DFT results

compound & case & functional & remark & intrinsic-atomic-orbital (IAO) charge of Si (ground state) [e] \\
\hline
SiO2 on (110)-oriented Si & Si atom (bonded to 3 O at 1.62 to 1.64 Å and 1 Si at 2.54 Å; 1.4 Å from the defect's centre; 2.2 Å into the amorphous SiO2 from the interface) at an O vacancy (charge 0; 0.9 Å into the amorphous SiO2 from the interface) in a stack & HSE06 & one small model of the interface & 1.48 \\
SiO2/strained-Si0.75Ge0.25(001) (in-plane lattice constant of Si) & Si atom (bonded to 3 Si at 2.32 to 2.36 Å and 1 Ge at 2.39 Å; 3.9 Å from the defect's centre; 6.3 Å into the Si0.75Ge0.25 from the interface) at a Ge vacancy (charge -1; spin moment 1 μB; 6.3 Å into the Si0.75Ge0.25 from the interface) in a stack & HSE06 & one small model of the interface; the alloy is an ordered stand-in & 0.00 \\
SiO2/4H-SiC(11-20) stack & Si atom (bonded to 2 O at 1.59 to 1.67 Å and 1 C at 1.87 Å; 1.5 Å from the defect's centre; 0.6 Å into the amorphous SiO2 from the interface) at an O vacancy (charge +1; spin moment 1 μB; 0.6 Å into the amorphous SiO2 from the interface) in a stack & HSE06 & one small model of the interface & 1.35 \\